| formula | space group | system | method | theoretical electronic band gap [eV] |
|---|---|---|---|---|
| InGaSSe2 | R3m, no. 160 | - | LDA | 0.37 |
| Pt4GaSn(101) | P4/mmm, no. 123 | 6.8 Å film | GGA-PBEsol | 0.00 |